| Formula | Symmetry | System | Functional | Result | experimental value |
|---|---|---|---|---|---|
| stannite copper cadmium germanium selenide | I-42m | - | r2SCAN0 | theoretical band gap 1.8 eV | band gap 1.29 eV (α, stannite type) |
| HgMg3S3Se | Amm2 | cell parameters taken from Cd3HgS3Se | r2SCAN meta-GGA | bulk modulus 39 GPa | - |